rhombohedral In$_{3}$Ga$_{2}$AsSb$_{4}$ (space group R3m) was studied in PBEsol, where its shear modulus (Hill average) equals 23.54 GPa, its Young's modulus (Hill average) equals 60.61 GPa, its elastic constant C11 equals 81.57 GPa, its elastic constant C12 equals 32.36 GPa, its elastic constant C13 equals 27.36 GPa and its elastic constant C33 equals 90.87 GPa.

Within PET-OMat-S (machine-learned potential), rhombohedral InAl$_{4}$N$_{2}$P$_{3}$ (space group R3m) is found to have a lowest optical phonon at the zone centre (negative if imaginary) of 58.66 cm⁻¹.

Within PBEsol, tetragonal MnAlSi (space group P4/nmm) is found to have a net magnetic moment of 0.5 μB per atom.

Within PBEsol, trigonal LiRuF$_{6}$ (space group P312) (biaxial ε$_{∥}$ = +3%, (11-20) plane) is found to have a net magnetic moment of 0.4 μB per atom.

Within rMGGAC, tetragonal AgH$_{4}$MoNO$_{4}$ (space group I-4) is found to have a theoretical band gap of 3.5 eV.

orthorhombic InGaO$_{3}$ (space group Cmc2$_{1}$) was studied in r2SCAN+D3(BJ), where its lowest optical phonon at the zone centre (negative if imaginary) equals 73.06 cm⁻¹.

Within HSE06, NiCuP2 (space group P-3m1) is found to have a density of states within about 0.4 eV of the Fermi level of 0.220 states/eV per atom.

Within LDA, Sc2Y (space group I4/mmm) is found to have a density of states within about 0.2 eV of the Fermi level of 1.603 states/eV per atom and a mean Fermi velocity of 2.685 10⁵ m/s.